We ran r2SCAN meta-GGA on Ir₇Zr₄Si₆ (Im3̄m) and found that its Zr-4d N(E_F) per eV per Zr atom is 0.35, its Ir-5d N(E_F) per eV per Ir atom is 0.20 and its Si-3p N(E_F) per eV per Si atom is 0.078.
When C₁₂H₁₆CoN₂O₈ (Imm2) is calculated with r2SCAN+rVV10, the mean Bader basin volume V_Bader of N is 12.3 Å³, the mean Bader basin volume V_Bader of H is 3.6 Å³, the mean Bader basin volume V_Bader of Co is 9.0 Å³, the mean Bader basin volume V_Bader of C is 9.6 Å³ and the mean Bader basin volume V_Bader of O is 16.6 Å³.
When Er2MnC4 (P-1) is calculated with r2SCAN meta-GGA, the plasma energy ħω_p is 2.13 eV, the Fermi-surface rms average of v_F is 2.93 ×10⁵ m/s, the bulk resistivity × electron mean free path is 33.8 ×10⁻¹⁶ Ω m², the minimum unscreened plasma frequency is 1.78 eV, the largest intraband plasma frequency is 2.53 eV and the ρ × λ (best axis) is 25.9 ×10⁻¹⁶ Ω m².
When SrCaZnN2 (I4mm) is calculated with r2SCAN meta-GGA, the electron eff. mass (ab plane) is 0.96 m0 and the electron mass parallel to the c-axis is 1.1 m0.
When ZnRh₅Mg₂Si₂ (P4/mbm) is calculated with r2SCAN meta-GGA, the Im ε_inter at ħω = 0.5 eV is 79, the Im ε_inter at ħω = 0.75 eV is 48, the Im ε_inter at ħω = 1 eV is 32, the Im ε_inter at ħω = 1.25 eV is 23, the Im ε_inter at ħω = 1.5 eV is 19 and the Im ε_inter at ħω = 2 eV is 17.
We ran r2SCAN meta-GGA on Ga₉Tl₃O₂S₁₃ (P6̄) and found that its hole eff. mass (ab plane) is 2.2 m0 and its hole effective mass along [001] is 6.2 m0.
When PbZnSe₂O₈ (R3̄) is calculated with r2SCAN meta-GGA, the VB1–VB2 splitting is 0.00 eV.
When Pt₂RuCoLa₈ (P2/m) is calculated with r2SCAN meta-GGA, the electron occupation of the 4d subshell per ruthenium atom is 7.4, the normalized first moment of the occupied Ru 4d projected density of states about E_F is -2.13 eV, the electron occupation of the 5d subshell per platinum atom is 8.8 and the normalized first moment of the occupied Pt 5d projected density of states about E_F is -3.91 eV.
When Pt₆RuNb₂ (C2/m) is calculated with r2SCAN meta-GGA, the Nb-4d N(E_F) per eV per Nb atom is 0.50, the Ru-4d N(E_F) per eV per Ru atom is 0.89 and the Pt-5d N(E_F) per eV per Pt atom is 0.42.
We ran r2SCAN meta-GGA on Ga₆Ti₅Sc (C2/m) and found that its μ_0M_s is 0.13 T and its spin polarization at the Fermi level is -1 %.
When TlNaRbSb (R3m) is calculated with r2SCAN shifted to the HSE06 gap + SOC, the index of refraction at 589 nm for light polarized perpendicular to the c-axis is 4.18 and the n (E ∥ c, λ = 589 nm) is 3.12.
When PtI₄O₁₂ (P1̄) is calculated with r2SCAN+rVV10, the hull distance is 13 meV per atom, the E_coh per atom is 3.06 eV atom⁻¹, the crystal density is 5.98 g cm⁻³ and the SOC-corrected formation energy is -0.336 eV atom⁻¹.